1. W2Ta2S3Te5 (P3m1): rVV10 density 8.422 g/cm³, mean distance to the nearest neighbour 2.670 Å, lattice constant a 3.500 Å, lattice constant c 27.20 Å, mean distance from Te to its 3 nearest neighbours 2.790 Å
2. TaWMoP3 (Amm2): WC (remark: doubtful: it includes the strain energy of another functional's geometry) energy of formation -0.73 eV/atom